Simulation summary

Task: estimate the harmonic transition-state theory on r²SCAN+rVV10//rev-vdW-DF2 result for the dissociation step *CF₃C(O)₂CHC(CF₃)O → *CHC(CF₃)O + *CF₃C(O)O on the (0001) facet of Ru (remark: the same calculation in rev-vdW-DF2 missed its lab check on barriers).
Answer: base-10 logarithm of the forward reaction rate constant in s⁻¹ at 200 °C 6.7, base-10 logarithm of the forward reaction rate constant in s⁻¹ at 300 °C 7.9, base-10 logarithm of the forward reaction rate constant in s⁻¹ at 400 °C 8.7 and common logarithm of the rate constant of the back reaction in s⁻¹ per site, at 300 °C and unit coverages 0.1

Q: What does harmonic transition-state theory on RPBE//rev-vdW-DF2 give for the dissociation of adsorbed AlHBr into adsorbed AlH and Br on Mo(110) (remark: a bond is so stretched that an adsorbate may be little more than its pieces; no saddle, as the path falls straight to the products)?
A: The base-10 logarithm of the forward reaction rate constant in s⁻¹ at 200 °C is 11.8, the base-10 logarithm of the forward reaction rate constant in s⁻¹ at 300 °C is 12.0 and the base-10 logarithm of the forward reaction rate constant in s⁻¹ at 400 °C is 12.1.

Task: estimate the harmonic transition-state theory on r²SCAN+rVV10//rev-vdW-DF2 result for the reaction Rh(acac)(CO)2* → Rh(CO)2* + acac* on Rh(111) precovered with 10.2 O per nm² (1.57 nm² cell, acac: acetylacetonate) (remark: the same calculation in rev-vdW-DF2 missed its lab check on clean surfaces' barriers; a lower path may have been missed; the slab's lower magnetic state isn't used; may be too fast, as any rise to the separated fragments isn't counted).
Answer: base-10 logarithm of the forward reaction rate constant in s⁻¹ at 200 °C 10.9, base-10 logarithm of the forward reaction rate constant in s⁻¹ at 300 °C 11.3 and base-10 logarithm of the forward reaction rate constant in s⁻¹ at 400 °C 11.6

Q: What does harmonic transition-state theory on r²SCAN+rVV10//rev-vdW-DF2 give for the reaction Ir(cyclo[C(CHCH3)CHCHCHCH])* → Ir* + cyclo[C(CHCH3)CHCHCHCH]* on Ir(111) precovered with 5.8 O per nm² (1.03 nm² cell) (remark: the same calculation in rev-vdW-DF2 missed its lab check on clean surfaces' barriers; the path may rise further; only an estimate, as no saddle converged)?
A: The base-10 logarithm of the forward reaction rate constant in s⁻¹ at 200 °C is -5.1, the base-10 logarithm of the forward reaction rate constant in s⁻¹ at 300 °C is -2.4, the base-10 logarithm of the forward reaction rate constant in s⁻¹ at 400 °C is -0.6 and the common logarithm of the rate constant of the back reaction in s⁻¹ per site, at 300 °C and unit coverages is -2.9.